Simulation summary

compound  system  method  result
[Cu(CH$_{3}$S)(H$_{2}$O)$_{4}$]⁺ dissolved in water  square pyramidal, doublet, ligand bound by 1 thiol S; ligand, in any protonation state: methanethiolate  ωB97M-V/SMD//B3LYP-D4 with no outer waters  HOMO energy -8.308 eV; LUMO energy level (E$_{LUMO}$, potentially a diffuse state) -1.025 eV; gas-to-solution transfer energy (continuum solvent model) -332.7 kJ/mol; dipole moment μ about the centre of mass 11.65 D
aqueous [Sn(C2O4)(OH)2]²⁻  distorted seesaw, singlet, ligand bound by 2 carboxyl O; ligand, in any protonation state: oxalate  ωB97M-V/SMD//B3LYP-D4 with no outer waters  HOMO energy -8.277 eV; LUMO energy level (E$_{LUMO}$, potentially a diffuse state) 1.025 eV; gas-to-solution transfer energy (continuum solvent model) -832.6 kJ/mol; dipole moment μ about the centre of mass 14.96 D
[Fe(CH$_{3}$N$_{5}$)(OH)(H$_{2}$O)$_{4}$]2+ cation in aqueous media  octahedral, sextet, ligand bound by 1 ring N, protonated at ring N; ligand, in any protonation state: 5-aminotetrazolate  ωB97M-V/SMD//B3LYP-D4 with no outer waters  HOMO energy -9.831 eV; LUMO energy level (E$_{LUMO}$, potentially a diffuse state) -1.613 eV; gas-to-solution transfer energy (continuum solvent model) -879.9 kJ/mol; dipole moment μ about the centre of mass 9.80 D
[Zr(HPO$_{4}$)(OH)$_{2}$(H$_{2}$O)$_{3}$]⁰(aq)  pentagonal bipyramidal, singlet, ligand bound by 2 phosphoryl O, protonated at phosphoryl O; ligand, in any protonation state: phosphate  ωB97M-V/SMD//B3LYP-D4 with no outer waters  HOMO energy -10.446 eV; LUMO energy level (E$_{LUMO}$, potentially a diffuse state) 0.505 eV; gas-to-solution transfer energy (continuum solvent model) -328.6 kJ/mol; magnitude of the dipole moment 25.73 D
[AsCl$_{2}$(OH)]⁰(aq)  trigonal pyramidal, singlet  ωB97M-V/SMD//B3LYP-D4 with no outer waters  HOMO energy -10.240 eV; LUMO energy level (E$_{LUMO}$, potentially a diffuse state) 0.445 eV; gas-to-solution transfer energy (continuum solvent model) -54.9 kJ/mol; magnitude of the dipole moment 5.62 D
aqueous [Cu(NH2OH)2(H2O)]⁺  T-shaped, singlet, ligand bound by 2 amine N, protonated at O on N ×2; ligand, in any protonation state: hydroxylamine  ωB97M-V/SMD//B3LYP-D4 with no outer waters  HOMO energy -9.139 eV; LUMO energy level (E$_{LUMO}$, potentially a diffuse state) 0.684 eV; gas-to-solution transfer energy (continuum solvent model) -281.5 kJ/mol; dipole moment μ about the centre of mass 2.84 D
Hf(C$_{4}$H$_{3}$O$_{6}$)(OH)$_{3}$(H$_{2}$O)²⁻ (aq)  distorted octahedral, singlet, ligand bound by 1 alcohol O and 1 carboxyl O, protonated at alcohol O; ligand, in any protonation state: L-tartrate  ωB97M-V/SMD//B3LYP-D4 with no outer waters  HOMO energy -9.296 eV; LUMO energy level (E$_{LUMO}$, potentially a diffuse state) 0.825 eV; gas-to-solution transfer energy (continuum solvent model) -799.8 kJ/mol; dipole moment μ about the centre of mass 16.05 D
[Ta(C$_{3}$H$_{2}$O$_{4}$)(OH)$_{3}$(H$_{2}$O)]⁰(aq)  distorted octahedral, singlet, ligand bound by 2 carboxyl O; ligand, in any protonation state: malonate  ωB97M-V/SMD//B3LYP-D4 with no outer waters  HOMO energy -10.367 eV; LUMO energy level (E$_{LUMO}$, potentially a diffuse state) 0.627 eV; gas-to-solution transfer energy (continuum solvent model) -180.0 kJ/mol; magnitude of the dipole moment 13.06 D
[Ru(HO$_{2}$)$_{2}$(OH)$_{2}$(H$_{2}$O)$_{2}$]⁰(aq)  octahedral, triplet, ligand bound by 2 O, protonated at O ×2; ligand, in any protonation state: peroxide  ωB97M-V/SMD//B3LYP-D4 with no outer waters  HOMO energy -9.540 eV; LUMO energy level (E$_{LUMO}$, potentially a diffuse state) -0.853 eV; gas-to-solution transfer energy (continuum solvent model) -184.7 kJ/mol; magnitude of the dipole moment 11.70 D
[Ru(H$_{2}$PO$_{4}$)$_{2}$(H$_{2}$O)$_{4}$]⁺ dissolved in water  octahedral, doublet, ligand bound by 2 phosphoryl O, protonated at phosphoryl O ×4; ligand, in any protonation state: phosphate  ωB97M-V/SMD//B3LYP-D4 with no outer waters  HOMO energy -9.781 eV; LUMO energy level (E$_{LUMO}$, potentially a diffuse state) -1.173 eV; gas-to-solution transfer energy (continuum solvent model) -400.6 kJ/mol; dipole moment μ about the centre of mass 15.93 D
[LaF$_{3}$(H$_{2}$O)$_{5}$]⁰(aq)  distorted dodecahedral, singlet  ωB97M-V/SMD//B3LYP-D4 with no outer waters  HOMO energy -11.543 eV; LUMO energy level (E$_{LUMO}$, potentially a diffuse state) 0.410 eV; gas-to-solution transfer energy (continuum solvent model) -264.8 kJ/mol; magnitude of the dipole moment 16.43 D
SnCl$_{3}$(OH)$_{3}$²⁻ (aq)  octahedral, singlet  ωB97M-V/SMD//B3LYP-D4 with no outer waters  HOMO energy -9.573 eV; LUMO energy level (E$_{LUMO}$, potentially a diffuse state) 0.322 eV; gas-to-solution transfer energy (continuum solvent model) -764.8 kJ/mol; dipole moment μ about the centre of mass 2.46 D